Computed values

Q: What does hybrid DFT (HSE06) give for CrNb<sub>5</sub>N<sub>6</sub> (C2/m, no. 12) (remark: not the ground state)?
A: The N(E) within ~0.4 eV of E<sub>F</sub> is 0.311 states/eV per atom, the electron spin polarization in an energy window around E<sub>F</sub> is 3.13 % and the largest on-site spin moment is 2.545 μB.

Task: estimate the DFT (PBEsol) result for Cu2CrSiSe4 (Pmn21) (+2.4% biaxial strain in the (100) plane).
Answer: N(E) within ~0.4 eV of E<sub>F</sub> 0.401 states/eV per atom, electron spin polarization in an energy window around E<sub>F</sub> 96.71 %, largest on-site spin moment 3.343 μB, strain-induced change in total energy 6.875 meV atom⁻¹ and average in-plane stress (tensile positive) 2.236 GPa

Task: estimate the hybrid DFT (HSE06) result for GeSeS (P4/mbm, no. 127).
Answer: N(E) within ~0.4 eV of E<sub>F</sub> 0.045 states/eV per atom

Q: What does rev-vdW-DF2 give for Sn2Pt3SSe9 (Cm)?
A: The N(E) within ~0.4 eV of E<sub>F</sub> is 0.175 states/eV per atom.

Task: estimate the DFT (r2SCAN) result for Sc<sub>3</sub>As<sub>2</sub>Se (P6<sub>3</sub>/mmc, no. 194) (under uniaxial strain of +3% in the [0001] direction, other dimensions fixed).
Answer: N(E) within ~0.4 eV of E<sub>F</sub> 0.342 states/eV per atom, strain-induced change in total energy 8.940 meV atom⁻¹ and uniaxial stress (tension positive) 4.608 GPa

Q: What does DFT (PBEsol) give for IrRh5Al8 (P2/m)?
A: The N(E) within ~0.4 eV of E<sub>F</sub> is 0.426 states/eV per atom.

Task: estimate the OFR2 result for MoZrSeTe3 (P3m1).
Answer: N(E) within ~0.4 eV of E<sub>F</sub> 0.315 states/eV per atom

Task: estimate the MS1 result for BiHfSr<sub>2</sub>O<sub>6</sub> (P2<sub>1</sub>/c, no. 14).
Answer: N(E) within ~0.4 eV of E<sub>F</sub> 0.209 states/eV per atom